DFT-HSE06 gives tetragonal P42/nmc ZrO2 with Pb substituting 9.38% of the cation sites and charge-compensating vacancies on 4.69% of the O sites (stress-free, one quasi-random Zr29Pb3O61 cell) (remark: not checked against measurements; the tetragonal cell is distorted, and is tetragonal only on average) a calculated band gap (counting any defect levels) of 4.28 eV. r2SCAN+rVV10 gives a 180° ferroelectric domain wall lying in the (31-40) plane of wurtzite BeO (an IDB* with a kink every 3½ cells, whose step moves those kinks) (remark: not checked against measurements; small changes of the gap are unreliable) a calculated band gap (of a single domain, on the supercell's k-mesh) of 8.54 eV, a calculated band gap (with the walls, on the supercell's k-mesh) of 8.45 eV, a valence band edge relative to a single domain's of 0.08 eV and a conduction band edge relative to a single domain's of -0.02 eV.